single Cu adatom on 1 ML pseudomorphic Ag/Pt(111) by transition-state theory on r2SCAN+rVV10 with PBEsol's prefactor (remark: not checked against measurements; the slab's magnetism may be an artefact; the added element's arrangement is assumed) -> adatom hop rate per path along the easy diffusion direction at 25 °C 9.1e+10 s⁻¹